Simulation summary

crystal, symmetry, case, functional, remark, result, measured
orthorhombic CdCl3K, Pnma, -, GGA-PBE, -, calculated VBM–CBM gap 3.6 eV, -
monoclinic NbSSe3W, Cm, "nanosheet, 1 layer", LDA, -, calculated VBM–CBM gap 0.0 eV, -
monoclinic S4Se2Zr3, C2/m, -, PBE+D3(BJ), -, cell length a 19.04 angstrom; lattice constant b 3.671 angstrom; lattice parameter c 5.854 angstrom; mass density 4.544 g/cc; mean nearest-neighbour distance 2.576 angstrom; interaxial angle β in the conventional cell 90.19 degrees, -
rhombohedral GaSTeTl, R3m, "nanosheet, 1 layer", PBEsol+D3(BJ)-ATM, -, energy of cleavage 0.5 J/m², -
GeSb2SeTe3, R3m, "sheet, 2 layers", WC, doubtful, work function 4.0 eV, -
orthorhombic AuCsSe, Cmcm, "point defect V_Se×, 24-atom cell", GGA-PBEsol, -, average outward movement of the atoms coordinating the defect site -0.276 angstrom; maximum atomic displacement in the host lattice 0.448 angstrom, -
Pb2ZrTiO6, Amm2, -, GGA-PBEsol, -, mean atomic volume 13 A^3/atom, -
hexagonal BN, P-6m2, "nanosheet, 3 layers", SCAN, -, E_vac − E_CBM 1.1 eV, "BN (cubic, F-43m): electron affinity -0.3 eV"
monoclinic CoRu3, C2/m, "(001) slab, 13.7 Å film", LDA, doubtful, work function 4.9 eV, -
monoclinic Al2LiNaO4, Pc, "point defect Mg_Li, 1 in 4", PBE+D3, doubtful: it includes the strain energy of another functional's geometry, substitution energy 1.6 eV, -
Pt2Se3Te, P3m1, "sheet, 2 layers", LDA, doubtful, work function 5.4 eV, -
trigonal AlB5N6, P31m, -, GGA-PBEsol, -, static dielectric constant 8, -